First-principles data

low-density a-InGaZnO₄ (ρ = 5.24 g/cm³), Zn atom (bonded to 4 O; to 5 O without the defect; 2.46 Å from the defect) at an O vacancy (charge 0; the missing O was bonded to 1 In, 1 Ga and 2 Zn; nearest metals Ga at 1.5 Å, In at 1.9 Å, Zn at 2.4 Å, Zn at 2.5 Å and Zn at 3.6 Å)
functional: LAK on r2SCAN geometries
remark: such values missed their lab check; a learned potential made the glass
⁶⁷Zn NMR quadrupolar coupling parameter C_Q: -8.1 MHz